{"compound": "MoTe2O7", "space_group": "No. 14", "method": "r2SCAN+rVV10", "shear modulus [GPa]": 26, "Young's modulus [GPa]": 64}